Simulation summary

Calculations on colquiriite-type CrCaLiF6 with r2SCAN+U and HSE06 yield a highest polar longitudinal frequency of 651 cm-1.
Calculations on Ca3V2O3S4 (space group P63) (at 300 K) with r²SCAN yield a cubic forces at classical thermal displacements percent of harmonic of 17, a four phonon percent of heat carrying phonons scattering of 9 and a tunnelling percent of conductivity of 26.
Calculations on Li4Be3P3O12Br (space group No. 218) with r²SCAN yield a volume of 11.4 Å³ per atom.
Calculations on electrons in MgAgAs-type PtErSb with r2SCAN + spin-orbit coupling (remark: The undoped crystal's own electrons and holes change the coefficient by 10 μV/K or more up to 10¹⁸ per cm³ at 600 K and up to 10¹⁹ at 900 K, and the second set's often at heavier doping and lower temperature too. Those values hang on the gap, and on giving electrons and holes the same relaxation time. In the DFT code and without spin-orbit coupling, HSE06 gives these bands a gap of 0.67 eV) yield a Seebeck coefficient at 300 K (doping 1e+18 per cm³) of -104 μV/K, a Seebeck coefficient at 300 K (doping 1e+19 per cm³) of -63 μV/K, a Seebeck coefficient at 300 K (doping 1e+20 per cm³) of -126 μV/K and a Seebeck coefficient at 300 K (doping 1e+21 per cm³) of -71 μV/K.
Calculations on GeO2 (germania) (space group No. 5) with r²SCAN yield an electron Frohlich coupling of 1.85, an electron polaron binding of 129 meV, an electron polaron mass of 0.69 m_e, a hole Frohlich coupling of 5.82 and a mean longitudinal polar phonon of 68 meV.
With HSE06 + spin-orbit coupling, we obtain for holes in SnGeTe2 (space group Pm) a Seebeck coefficient at 600 K (doping 1e+19 per cm³) of 245 μV/K, a Seebeck coefficient at 600 K (doping 1e+20 per cm³) of 166 μV/K and a Seebeck coefficient at 600 K (doping 1e+21 per cm³) of 61 μV/K.
With HSE06 + spin-orbit coupling, we obtain for electrons in elpasolite YNaRb2F6 a highest power factor over relaxation time (300 K) of 3.0 ×10¹⁰ W/(m K² s), a highest power factor over relaxation time (600 K) of 8.4 ×10¹⁰ W/(m K² s) and a highest power factor over relaxation time (900 K) of 15 ×10¹⁰ W/(m K² s).
With r2SCAN + spin-orbit coupling, we obtain for electrons in 3R-Ta2CS2 (space group R-3m) (remark: The undoped crystal's own electrons and holes change the coefficient by 10 μV/K or more up to 10²¹ per cm³ at 300 K, up to 10²¹ at 600 K and up to 10²¹ at 900 K, and the second set's often at heavier doping and lower temperature too. Those values hang on the overlap, and on giving electrons and holes the same relaxation time. r2SCAN can close a real gap) a Seebeck coefficient at 300 K (doping 1e+18 per cm³) of -11 μV/K, a Seebeck coefficient at 300 K (doping 1e+19 per cm³) of -11 μV/K, a Seebeck coefficient at 300 K (doping 1e+20 per cm³) of -11 μV/K and a Seebeck coefficient at 300 K (doping 1e+21 per cm³) of -8 μV/K.
Calculations on TiP2 (titanium diphosphide) (space group No. 62) with r²SCAN yield a plasma energy of 2.2 eV, a root mean square Fermi speed of 0.37 ×10⁶ m/s, a states of both spins at Fermi level of 0.19 per eV per atom, an electron phonon coupling lambda of 0.23, a transport electron phonon coupling of 0.24 and a phonon energy below which half of the transport coupling lies of 32 meV.
Calculations on In3AgSe5 (space group No. 1) with r2SCAN and r2SCAN+rVV10 yield an electronic permittivity of 7.53, an ionic permittivity of 3.38, a refractive index of 2.74, a birefringence of 0.070, a reflectance below the gap of 0.217 and an electronic polarisability of 41.1 Å³ per formula unit.
Calculations on CeOCl (cerium oxychloride) (space group No. 129) with r2SCAN+U yield a vibrational free energy (50 K) of 41 meV/atom, a vibrational free energy (100 K) of 38 meV/atom, a vibrational free energy (200 K) of 23 meV/atom, a vibrational free energy (298 K) of -3 meV/atom, a vibrational free energy (600 K) of -121 meV/atom and a vibrational free energy (1000 K) of -337 meV/atom.
With r²SCAN, we obtain for defect chalcopyrite cadmium thioaluminate (space group No. 82) a largest shear thickness coupling k2 of 3.3 %, a largest clamped film e31f of 0.27 C/m² and a largest harvesting figure of 1.1 GPa.